First-principles data

gas-phase formation of TaHF₄ and AlH₂F from TaF₅ and AlH₃ via ligand exchange by collision theory for hard spheres 5 Å across (remark: not checked against measurements; no saddle was found, and the real rate may be far lower; the pair may be trapped as a complex) => log10 of an upper bound on the rate constant in cm³ molecule⁻¹ s⁻¹ (100 °C, high-pressure limit) -9.4, log10 of an upper bound on the rate constant in cm³ molecule⁻¹ s⁻¹ (200 °C, high-pressure limit) -9.3, log10 of an upper bound on the rate constant in cm³ molecule⁻¹ s⁻¹ (300 °C, high-pressure limit) -9.3, log10 of an upper bound on the rate constant in cm³ molecule⁻¹ s⁻¹ (400 °C, high-pressure limit) -9.2
vapor-phase SiCl₂ insertion into a bond of MoO₂Cl₂ producing MoO₂(SiCl₃)Cl by collision theory for hard spheres 5 Å across (remark: not checked against measurements; no saddle was found, and the real rate may be far lower; may be far slower at low pressure) => log10 of an upper bound on the rate constant in cm³ molecule⁻¹ s⁻¹ (100 °C, high-pressure limit) -9.6, log10 of an upper bound on the rate constant in cm³ molecule⁻¹ s⁻¹ (200 °C, high-pressure limit) -9.5, log10 of an upper bound on the rate constant in cm³ molecule⁻¹ s⁻¹ (300 °C, high-pressure limit) -9.5, log10 of an upper bound on the rate constant in cm³ molecule⁻¹ s⁻¹ (400 °C, high-pressure limit) -9.4
gas-phase formation of Ga(C₂H₅)₂Cl and Al(C₂H₅)Cl₂ from Ga(C₂H₅)₃ and AlCl₃ via ligand exchange by collision theory for hard spheres 5 Å across (remark: not checked against measurements; no saddle was found, and the real rate may be far lower; the pair may be trapped as a complex) => log10 of an upper bound on the rate constant in cm³ molecule⁻¹ s⁻¹ (100 °C, high-pressure limit) -9.6, log10 of an upper bound on the rate constant in cm³ molecule⁻¹ s⁻¹ (200 °C, high-pressure limit) -9.5, log10 of an upper bound on the rate constant in cm³ molecule⁻¹ s⁻¹ (300 °C, high-pressure limit) -9.5, log10 of an upper bound on the rate constant in cm³ molecule⁻¹ s⁻¹ (400 °C, high-pressure limit) -9.5
the gas-phase protolysis Al(CH3CH(CH3)O)(CH3)2 + HCl → Al(CH3)2Cl + CH3CH(CH3)OH by collision theory for hard spheres 5 Å across (remark: not checked against measurements; no saddle was found, and the real rate may be far lower) => log10 of an upper bound on the rate constant in cm³ molecule⁻¹ s⁻¹ (100 °C, high-pressure limit) -9.4, log10 of an upper bound on the rate constant in cm³ molecule⁻¹ s⁻¹ (200 °C, high-pressure limit) -9.3, log10 of an upper bound on the rate constant in cm³ molecule⁻¹ s⁻¹ (300 °C, high-pressure limit) -9.3, log10 of an upper bound on the rate constant in cm³ molecule⁻¹ s⁻¹ (400 °C, high-pressure limit) -9.2
gas-phase formation of Hf(CH₃)F₃ and Al(CH₃)₂F from HfF₄ and Al(CH₃)₃ via ligand exchange by collision-limit rate theory on r2SCAN-D4//ωB97X-D3(BJ) (remark: not checked against measurements; no saddle was found, and the real rate may be far lower; the pair may be trapped as a complex) => log10 of an upper bound on the rate constant in cm³ molecule⁻¹ s⁻¹ (100 °C, high-pressure limit) -10.3, log10 of an upper bound on the rate constant in cm³ molecule⁻¹ s⁻¹ (200 °C, high-pressure limit) -9.9, log10 of an upper bound on the rate constant in cm³ molecule⁻¹ s⁻¹ (300 °C, high-pressure limit) -9.7, log10 of an upper bound on the rate constant in cm³ molecule⁻¹ s⁻¹ (400 °C, high-pressure limit) -9.6
reaction CpNi(C3H5)(g) + BH₃(g) → CpNiH(g) + BH₂CH₂CHCH₂(g) by collision-limit rate theory on ωB97M-V//ωB97X-D3(BJ) (remark: not checked against measurements; no saddle was found, and the real rate may be far lower; needs a change of spin, so may be far slower) => log10 of an upper bound on the rate constant in cm³ molecule⁻¹ s⁻¹ (100 °C, triplet path, high-pressure limit) -16.4, log10 of an upper bound on the rate constant in cm³ molecule⁻¹ s⁻¹ (200 °C, triplet path, high-pressure limit) -14.2, log10 of an upper bound on the rate constant in cm³ molecule⁻¹ s⁻¹ (300 °C, triplet path, high-pressure limit) -12.7, log10 of an upper bound on the rate constant in cm³ molecule⁻¹ s⁻¹ (400 °C, triplet path, high-pressure limit) -11.7
gas-phase formation of MoHCl₃ and BH₂Cl from MoCl₄ and BH₃ via ligand exchange by collision-limit rate theory on r2SCAN-D4//ωB97X-D3(BJ) (remark: not checked against measurements; no saddle was found, and the real rate may be far lower) => log10 of an upper bound on the rate constant in cm³ molecule⁻¹ s⁻¹ (100 °C, high-pressure limit) -9.7, log10 of an upper bound on the rate constant in cm³ molecule⁻¹ s⁻¹ (200 °C, high-pressure limit) -9.4, log10 of an upper bound on the rate constant in cm³ molecule⁻¹ s⁻¹ (300 °C, high-pressure limit) -9.3, log10 of an upper bound on the rate constant in cm³ molecule⁻¹ s⁻¹ (400 °C, high-pressure limit) -9.2
gas-phase abstraction from TiBr₄ by SiH₃ to form TiBr₃ and SiH₃Br by collision theory for hard spheres 5 Å across (remark: not checked against measurements; no saddle was found, and the real rate may be far lower) => log10 of an upper bound on the rate constant in cm³ molecule⁻¹ s⁻¹ (100 °C, high-pressure limit) -9.4, log10 of an upper bound on the rate constant in cm³ molecule⁻¹ s⁻¹ (200 °C, high-pressure limit) -9.3, log10 of an upper bound on the rate constant in cm³ molecule⁻¹ s⁻¹ (300 °C, high-pressure limit) -9.3, log10 of an upper bound on the rate constant in cm³ molecule⁻¹ s⁻¹ (400 °C, high-pressure limit) -9.3
gas-phase ligand exchange Ti(N(CH3)2)2Cl2 + AlH3 → TiH(N(CH3)2)Cl2 + AlH2(N(CH3)2) by collision-limit rate theory on ωB97M-V//ωB97X-D3(BJ) (remark: not checked against measurements; no saddle was found, and the real rate may be far lower; the pair may be trapped as a complex) => log10 of an upper bound on the rate constant in cm³ molecule⁻¹ s⁻¹ (100 °C, high-pressure limit) -11.3, log10 of an upper bound on the rate constant in cm³ molecule⁻¹ s⁻¹ (200 °C, high-pressure limit) -10.6, log10 of an upper bound on the rate constant in cm³ molecule⁻¹ s⁻¹ (300 °C, high-pressure limit) -10.1, log10 of an upper bound on the rate constant in cm³ molecule⁻¹ s⁻¹ (400 °C, high-pressure limit) -9.8
gas-phase formation of MoHI₃ and BH₂I from MoI₄ and BH₃ via ligand exchange by collision-limit rate theory on PW6B95-D3(BJ)//ωB97X-D3(BJ) (remark: not checked against measurements; no saddle was found, and the real rate may be far lower) => log10 of an upper bound on the rate constant in cm³ molecule⁻¹ s⁻¹ (100 °C, high-pressure limit) -16.2, log10 of an upper bound on the rate constant in cm³ molecule⁻¹ s⁻¹ (200 °C, high-pressure limit) -14.3, log10 of an upper bound on the rate constant in cm³ molecule⁻¹ s⁻¹ (300 °C, high-pressure limit) -12.9, log10 of an upper bound on the rate constant in cm³ molecule⁻¹ s⁻¹ (400 °C, high-pressure limit) -12.0
vapor-phase conversion of AlCl₃ to Al(CH₃N(CH₃)NH)Cl₂ by protonolysis with (CH₃)₂NNH₂ (byproduct HCl) by collision-limit rate theory on PW6B95-D3(BJ)//ωB97X-D3(BJ) (remark: the same calculation in ωB97M-V missed its lab check on rates; no saddle was found, and the real rate may be far lower; the pair may be trapped as a complex) => log10 of an upper bound on the rate constant in cm³ molecule⁻¹ s⁻¹ (100 °C, high-pressure limit) -14.6, log10 of an upper bound on the rate constant in cm³ molecule⁻¹ s⁻¹ (200 °C, high-pressure limit) -13.7, log10 of an upper bound on the rate constant in cm³ molecule⁻¹ s⁻¹ (300 °C, high-pressure limit) -13.0, log10 of an upper bound on the rate constant in cm³ molecule⁻¹ s⁻¹ (400 °C, high-pressure limit) -12.6
gas-phase formation of NbHF₄ and BH₂F from NbF₅ and BH₃ via ligand exchange by collision-limit rate theory on PW6B95-D3(BJ)//ωB97X-D3(BJ) (remark: not checked against measurements; no saddle was found, and the real rate may be far lower) => log10 of an upper bound on the rate constant in cm³ molecule⁻¹ s⁻¹ (100 °C, high-pressure limit) -9.4, log10 of an upper bound on the rate constant in cm³ molecule⁻¹ s⁻¹ (200 °C, high-pressure limit) -9.3, log10 of an upper bound on the rate constant in cm³ molecule⁻¹ s⁻¹ (300 °C, high-pressure limit) -9.2, log10 of an upper bound on the rate constant in cm³ molecule⁻¹ s⁻¹ (400 °C, high-pressure limit) -9.2